Calculations on the gas-phase dissociative electron attachment e⁻ + MoCl4(OtBu) → MoCl4⁻ + OtBu with B2GP-PLYP-D3(BJ)//ωB97X-D3(BJ) (remark: not checked against measurements) yield a 0 K thermochemical threshold energy of 0.16 eV.
Calculations on one H2O molecule in hydrogenated amorphous silicon carbonitride (SiCN:H) with 39% H (modelled as Si36N22C28H54) (at one cell's bottleneck, centred 1.94 Å from the nearest atom of the undisturbed glass, closest contact H to H 1.90 Å) with transition-state theory on r²SCAN+rVV10 (remark: not checked against measurements; the glass is a bond-switching model; for the intact gas, which may also react with the glass; uncertain by an order of magnitude or more; a real film may be far more permeable) yield a common logarithm of that cell's permeation coefficient in mol/(m s Pa) for a dilute gas at 200 °C of -15.6 and a common logarithm of that cell's permeation coefficient in mol/(m s Pa) for a dilute gas at 400 °C of -15.3.
Calculations on a Ga atom (bonded to 4 O; 3.41 Å from the defect) at an O vacancy (charge +2; the missing O was bonded to 1 In, 1 Ga and 1 Zn; nearest metals In at 2.4 Å, Zn at 2.5 Å, Ga at 3.0 Å, Ga at 3.4 Å and Zn at 3.8 Å) in low-density a-InGaZnO₄ (ρ = 4.75 g/cm³) with DFT (r2SCAN) (remark: not checked against measurements; a learned potential made the glass; includes a lasting rearrangement of the glass; without the cell's charged background, about 0.2 eV higher per unit of positive charge; with the core hole its sign may differ) yield a Ga 1s binding energy shift in the initial-state approximation, relative to the Ga mean in the pristine film of 0.42 eV and an initial-state Ga 1s core-level binding energy shift relative to the same atom in the defect-free structure of 0.32 eV.
With DFT (r2SCAN), we obtain for a pair made of hydrogen at an interstitial site and a carbon-for-oxygen substitution in low quartz (SiO₂) (total spin moment of 1 μB in the 0 charge state and 0 μB in the -1 charge state) (remark: such values missed their lab check) a structural relaxation energy of the q = 0 state from the atomic positions of the q = -1 state of 1.16 eV, a S (q = 0, from the q = -1 geometry) of 19, an effective phonon energy ħΩ in charge state 0, along the 0/-1 configuration coordinate of 49 meV, a structural relaxation energy of the q = -1 state from the atomic positions of the q = 0 state of 1.14 eV, a S (q = -1, from the q = 0 geometry) of 19 and an effective phonon energy ħΩ in charge state -1, along the 0/-1 configuration coordinate of 51 meV.
Calculations on an isolated 0.44 nm thick (112̄0) slab of TaN (space group P6̄m2, No. 187) (3-layer slab) with PBEsol on rescaled r²SCAN geometries yield a N(EF) of 0.566 states/(eV atom).
Calculations on Ni(CO)₃(NH₃)(g) dissociating to Ni(CO)₃(g) and NH₃(g) with r²SCAN-D4//ωB97X-D3(BJ) (remark: not checked against measurements) yield a bond dissociation energy D_0 of 0.79 eV.
With DFT (r2SCAN), we obtain for Ag on Hf's site in monoclinic HfO2 (space group P21/c) (charge -1) (remark: such values missed their lab check) an initial-state O 1s BE shift vs. pristine bulk (2-atom average, 2.0 Å from defect center, 3rd highest value of 3 site types there) of 0.37 eV, an initial-state O 1s core-level binding energy shift relative to the pristine crystal for an atom 2.0 Å from the defect center (2nd highest value among 3 inequivalent site types at that distance) of 0.51 eV, an oxygen 1s initial-state core-level shift (CLS) in binding energy with respect to the pristine crystal, for the one atom with the highest value among 3 inequivalent types 2.0 Å from the center of the defect of 0.63 eV, an O 1s binding energy shift relative to defect-free bulk in the initial-state approximation (single atom 2.8 Å from the defect centre) of -0.87 eV, an O 1s binding energy shift relative to defect-free bulk in the initial-state approximation (single atom 2.9 Å from the defect centre) of -0.75 eV and an O 1s binding energy shift relative to defect-free bulk in the initial-state approximation (single atom 3.0 Å from the defect centre) of -0.94 eV.
Calculations on diffusion of the Si self-interstitial along the (101) twin boundary in MnP-type NiSi with DFT (r2SCAN) (remark: not checked against measurements; the defect's lowest form includes an antisite, and might come apart) yield an E_segr vs the same defect in bulk NiSi (<0 = bound) of -2.97 eV.
Calculations on an isolated pair of neutral C and Ga atoms (lowest electronic state found, head-on collision, by centre-of-mass energy) with scalar-relativistic LDA (remark: not checked against measurements) yield a r_min(E = 1000 eV) of 0.3589 angstrom and a r_min(E = 3000 eV) of 0.2197 angstrom.
With hybrid DFT (HSE06), we obtain for wurtzite Zn0.67Mg0.33O with Ti on 2.08% of the cation sites and compensating vacancies on 2.08% of the cation sites (stress-free, one quasi-random Zn30Mg16TiO48 cell) (remark: not checked against measurements) a stiffened longitudinal acoustic velocity along c of 6.45 km s⁻¹.
Calculations on gaseous AlHI2⁻ (doublet, anion of: hydridodiiodoaluminium) with ωB97X-D3(BJ) yield an ω_1 (harmonic, 6 modes in ascending order) of 61 cm⁻¹, an ω_2 (harmonic, 6 modes in ascending order) of 269 cm⁻¹, an ω_3 (harmonic, 6 modes in ascending order) of 306 cm⁻¹, an ω_4 (harmonic, 6 modes in ascending order) of 508 cm⁻¹, an ω_5 (harmonic, 6 modes in ascending order) of 561 cm⁻¹ and an ω_6 (harmonic, 6 modes in ascending order) of 1775 cm⁻¹.
Calculations on tungsten at an interstitial site in ZrSiO₄ (space group I4₁/amd, No. 141) with DFT (r2SCAN) (remark: the spin is unsure; a lower state may be missing) yield an unpaired electron number in the q = -2 state of 0.0, an unpaired electron number in the q = -4 state of 0.0, a W site-projected magnetic moment inside the PAW augmentation sphere, defect charge +5 of 0.76 Bohr magnetons, a W site-projected magnetic moment inside the PAW augmentation sphere, defect charge +2 of 1.60 Bohr magnetons, a W site-projected magnetic moment inside the PAW augmentation sphere, defect charge +1 of 0.90 Bohr magnetons and a W site-projected magnetic moment inside the PAW augmentation sphere, defect charge -1 of 0.82 Bohr magnetons.
Calculations on brittle cleavage along a (111) sheet of N solutes occupying Si lattice sites in Si (space group Fd3̄m, No. 227) (N areal density 1.95 nm⁻², i.e. 1 per 4 in-plane primitive cells, uncharged cell, interlayer spacing 2.36 Å at the cut) with DFT (r2SCAN) yield a largest site magnetic moment with the two halves pulled rigidly apart by 0.25 Å of 0.15 Bohr magnetons, a largest site magnetic moment with the two halves pulled rigidly apart by 0.45 Å of 0.11 Bohr magnetons, a largest site magnetic moment with the two halves pulled rigidly apart by 0.49 Å of 0.10 Bohr magnetons, a largest site magnetic moment with the two halves pulled rigidly apart by 0.9 Å of 0.14 Bohr magnetons, a largest site magnetic moment with the two halves pulled rigidly apart by 1.4 Å of 0.24 Bohr magnetons and a largest site magnetic moment with the two halves pulled rigidly apart by 2.2 Å of 0.26 Bohr magnetons.
With r²SCAN+rVV10, we obtain for Hf₀.₅Zr₀.₅O₂ + 3.12 at.% Ca (cation basis), orthorhombic Pbca, antipolar, with 1.56% of O sites empty to balance the dopant charge (film constrained in plane to the (001) net of the polar phase, biaxially strained by -2%, own lowest-energy orientation, alloy modeled by one Zr₁₆Hf₁₅CaO₆₃ SQS) an effective coordination number around O of 3.4 and a mean bond distance of O to its bonded neighbours of 2.137 angstrom.
With CCSD(T)//ωB97X-D3(BJ), we obtain for the gas-phase ligand exchange MoOCl4 + Al(CH3)3 → MoO(CH3)Cl3 + Al(CH3)2Cl (remark: not checked against measurements) a molar reaction enthalpy ΔrH at T = 298 K of -91.4 kJ mol⁻¹.
Calculations on the gas-phase dissociation GeMe2(OMe) → GeMe2 + OCH3 with r²SCAN-D4//ωB97X-D3(BJ) (remark: not checked against measurements; a structure keeps a stray imaginary mode) yield a bond dissociation energy D_0 of 2.69 eV.
Calculations on the reaction MoF6 → MoF6* (between the inhibitors) at a full inhibitor layer of butylphosphonic acid (bound by BuPO3H2 → PC4H10O3* + ½ H2; 5.6 per nm²), less one molecule per cell, on bare TiN(100) (1.78 nm² cell) with optB88-vdW//r²SCAN+rVV10 (remark: not checked against measurements; the adsorbed precursor is ionized, so this holds only at about one per cell; the top may be a constrained point on the way into the layer) yield an activation barrier from the adsorbed state of 0.34 eV.
With DFT (r2SCAN), we obtain for an In atom (bonded to 6 O; to 5 O without the defect; 3.93 Å from the defect) at interstitial H (charge -1; as H on metal; nearest metals In at 1.9 Å, Ga at 2.0 Å, Ga at 2.1 Å, Ga at 2.8 Å and Zn at 3.4 Å) in amorphous In-Ga-Zn oxide (In:Ga:Zn = 4:2:3) (remark: such values missed their lab check, which had only other elements; a learned potential made the glass; usually not the lowest form at this charge) a ¹¹⁵In nuclear quadrupole coupling constant (C_Q) of 244 MHz and an electric field gradient asymmetry parameter of 0.60.
With a collision-limit estimate on ωB97M-V//PBE0-D3(BJ), we obtain for the gas-phase reaction Sc(NiPr2)3 → Sc(NiPr2)2 + NiPr2 (remark: not checked against measurements) a log10 of an upper bound on the high-pressure rate constant in s⁻¹ at 200 °C of -20.2, a log10 of an upper bound on the high-pressure rate constant in s⁻¹ at 300 °C of -12.9 and a log10 of an upper bound on the high-pressure rate constant in s⁻¹ at 400 °C of -7.8.
With transition-state theory on HSE06-D3(BJ)//r²SCAN+rVV10, we obtain for the reaction OH* + aniline → NHPh* + H2O on OH-covered Cu₂O(100) (5.6 bridging OH per nm²), a model for native Cu oxide (1.43 nm² supercell, gas pressure 10 Pa) (remark: not checked against measurements) an activation energy from the local Arrhenius slope for gaseous product desorption at 250 °C of 0.41 eV and a log10(k_des/s⁻¹) of the gaseous product at 250 °C of 11.6.
Calculations on a tungsten-for-silicon substitution in GeSi₃ (space group P4̄m2, No. 115) (chemically ordered alloy, 1c position with a first shell of 4 Si at a mean radius of 2.36 Å) with DD-RSH-CAM (remark: spin-orbit coupling matters here, and is left out; less sure for a partly filled d or f shell; a charge may not be stable; this method missed its lab check) yield an E(0/-) - E_VBM of 0.84 eV and an E_CBM - E(0/-) of 0.06 eV.
Calculations on Bi2Nb3S6 (space group P63/mcm) (r2SCAN structure) with DFT (PBEsol) yield a Fermi velocity averaged over the Fermi surface of 3.99 ×10⁵ m/s.
With hybrid DFT (HSE06), we obtain for interstitial H in amorphous In-Ga-Zn oxide (In:Ga:Zn = 2:2:1) (mean over 3 sites with 3 In around the hydroxyl's O, Fermi level at the conduction band minimum, against ½H2) (remark: a learned potential made the glass; not checked against measurements) a defect formation energy, q = +1 of -0.69 eV.
With DFT (r2SCAN), we obtain for an O atom (neighbours In at 2.12 Å (which has 5 O), In at 2.15 Å (5 O), In at 2.15 Å (4 O), In at 2.52 Å (6 O); 2.73 Å from the defect) at an O vacancy (charge +1; the missing O was bonded to 3 In; nearest metals In at 1.9 Å, In at 2.0 Å, In at 2.9 Å, In at 3.6 Å and In at 3.7 Å) in amorphous In2O3 (remark: not checked against measurements; a learned potential made the glass; it may ionize in a larger cell; this form is never the stable one in HSE06) an oxygen-17 isotropic hyperfine coupling (HFC) of -59.8 MHz, a ¹⁷O hyperfine principal value (smallest in magnitude) of -52.1 MHz, an intermediate-magnitude principal value of the ¹⁷O hyperfine tensor of -52.3 MHz and a largest-magnitude principal component of the oxygen-17 hyperfine interaction of -74.9 MHz.
Calculations on tricarbonyl(1,3-cyclohexadiene)ruthenium adsorbed on OH- and NH-terminated β-Si₃N₄(0001) (6.0 OH/nm², 6.0 NH/nm²) (simulation cell cross-section 1.50 nm²) with r²SCAN+rVV10 (remark: the slab has a lower form) yield a shortest H–O distance between the molecule and the surface (H in the molecule, O in the surface) of 2.50 angstrom and a Bader charge of the adsorbate of 0.00 e.
With r²SCAN + T-matrix and Boltzmann transport, we obtain for a gold-for-carbon substitution in 3C-SiC (charge +3, defect conc. 1E20 cm-3, w/o free-carrier scattering) (remark: this method missed its lab check on dopants that give free carriers; the defect's scattering is probably a little low) a lattice thermal conductivity (LTC) at T = 200 K of 186 W/mK, a lattice thermal conductivity (LTC) at T = 400 K of 137 W/mK and a lattice thermal conductivity (LTC) at T = 600 K of 106 W/mK.
Calculations on the hcp Ru(0001) / Nb-terminated A15 Nb3Al(001) junction (written bottom/top, 17:4 surface unit cells matched, mismatch strain up to 1.6%, each crystal twisted by 7° from the previous one (close-packed rows)) with DFT (r2SCAN) (remark: an idealized interface) yield a d_int between the lower Ru and the upper Nb₃Al of 0.42 angstrom, a shortest Ru-Al distance between the lower Ru and the upper Nb₃Al of 2.57 angstrom and a shortest Ru-Nb distance between the lower Ru and the upper Nb₃Al of 2.52 angstrom.
With PW6B95-D3(BJ)//ωB97X-D3(BJ), we obtain for the gas-phase reaction Hf(CH3O)(MeCp)2(CH3) + cyclo[NHSiH2NHSiH2] → Hf(cyclo[NSiH2NHSiH2])(CH3O)(MeCp)(CH3) + MeCpH (second reactant: a molecular model of a silazane ring of two Si; surface modeled: silicon nitride; MeCpH: 1-methylcyclopentadiene) (remark: not checked against measurements; a structure keeps a stray imaginary mode) a molar reaction enthalpy ΔrH at T = 298 K of 47.6 kJ mol⁻¹.
Calculations on Sr-substituted ZnO in the rocksalt structure (Sr cation-site fraction 16.7%) (σ = 0, single SQS configuration, Zn₄₀Sr₈O₄₈) with HSE06 on r²SCAN+rVV10 geometries (remark: the same calculation in r2SCAN+rVV10 missed its lab check) yield a relative energy with respect to the wurtzite phase of 223.5 meV per formula unit.
With HSE06 on r²SCAN+rVV10 geometries, we obtain for wurtzite-structure AlN containing 12.5 at.% zinc and 12.5 at.% hafnium relative to total cations (zero stress, one Al₃₆Zn₆Hf₆N₄₈ SQS supercell, coherent switching path through the planar layered-hexagonal structure) a calculated VBM–CBM gap (at the transition state) of 2.47 eV.
With LAK on r²SCAN geometries, we obtain for an In atom (bonded to 6 O at 2.18 to 2.28 Å) in amorphous ternary oxide containing indium and zinc in a mole ratio of 1 to 1 (quenched structure 2, no defects) (remark: such values missed their lab check, which had only other elements; a learned potential made the glass) a ¹¹⁵In nuclear quadrupole coupling constant (C_Q) of 169 MHz.
With scalar-relativistic PBE0, we obtain for the isolated neutral Mo–Cd diatomic system (lowest state found, referenced to the free atoms) (remark: not checked against measurements) an energy relative to the separated atoms at R = 0.8 Å of 574.8 eV, an energy relative to the separated atoms at R = 0.9 Å of 347.0 eV, an energy relative to the separated atoms at R = 1 Å of 217.8 eV, an energy relative to the separated atoms at R = 1.1 Å of 141.3 eV, an energy relative to the separated atoms at R = 1.2 Å of 94.05 eV and an energy relative to the separated atoms at R = 1.3 Å of 63.86 eV.